PBEsol gives Au5 Ba1 [P6/mmm, No. 191] (remark: without LO-TO splitting) a top zone-centre optical mode of 148 cm-1.

HSE06 gives In2SnGeGa2S6 [Amm2] a density of states within about 0.4 eV of the Fermi energy of 0.295 states/eV per atom.

PBEsol predicts that Au2 Mg1 Se1 Si1 Te3 [P1, No. 1] has an average electron effective mass of 0.67 m₀.

PBEsol gives a two-dimensional (2D) nanosheet of O2 Pt1 (in the SnO2 lattice) (remark: doubtful) an average electron effective mass of 2.47 m₀.

PET-OMat-S (machine-learned potential) gives La2 Ni1 Sb1 [Pnma, No. 62] (-1% uniaxial strain parallel to [001]) a volume per atom of 27.8 A^3/atom.

optPBE-vdW predicts that Pt2 Se5 Te1 V1 [Cm, No. 8] (remark: doubtful: it relaxed to a cell whose proportions differ from the given one's by over 8%) has a volume per atom of 23.3 A^3/atom.

G0W0+BSE gives H4 I2 O2 Pd1 [Pmna, No. 53] (external pressure of 2.5 GPa) an optical transition energy (median) of 3.877 eV.

r2SCAN gives C1 Mn1 O3 [P2/c, No. 13] (uud spin arrangement) a largest on-site spin moment of 4.570 μ_B and an energy difference ΔE with respect to the FM-initialised solution of -9.492 meV per Mn atom. In experiments on C1 Mn1 O3 (calcite, R-3c), the ordered moment is 5 μB (for Mn).

r2SCAN gives Al4 As1 N2 P1 [R3m, No. 160] a volume per atom of 15.4 A^3/atom.

r2SCAN predicts that Mn2 N3 Sr1 [Cmcm, No. 63] ((010)-plane biaxial strain: -1.5%) has a cell parameter a of 7.346 Å, a length of lattice vector b of 9.654 Å, a c-axis lattice parameter of 4.609 Å, a crystal density of 4.867 g/cc, a ⟨dNN⟩ of 1.974 Å and a minimum first-shell coordination distance d_min of Mn of 1.758 Å.

vdW-DF3-opt1 gives Ca2 Cs1 Rb1 Sb2 [P4mm, No. 99] (remark: doubtful) a mh* (harmonic average over directions) of 2.941 m₀.

LDA predicts that Ta2Ir5Co [Amm2] (+0.5% biaxial strain in the (001) plane) has a density of states within about 0.2 eV of the Fermi energy of 0.491 states/eV per atom.

SevenNet-l3i5 (machine-learned potential) predicts that Al3 Co4 W1 [I4/mmm, No. 139] has a formation enthalpy of -0.45 eV/atom.

EAM (force field) predicts that Al2 Ni1 [I4/mcm, No. 140] has a volume per atom of 15.6 A^3/atom.

rMS-RPBEl predicts that Ag1 Cu2 In2 Ni1 [P3m1, No. 156] has a volume per atom of 15.4 A^3/atom.

PBEsol gives Sc5Ge3 [P63/mcm] (-1.5% biaxial strain in the (0001) plane) an energy difference ΔE with respect to the unstrained lattice of 6.950 meV/atom and an average in-plane stress (σxx + σyy)/2 (tensile > 0) of -3.925 GPa.